Computed values

Compound & Symmetry & System & Method & Remark & Distance between Li and its nearest neighbor F in the +1 charge state [angstrom] \\
\hline
CaF2 & Fm-3m & interstitial Li & HSE06 & this charge state isn't settled & 2.19 \\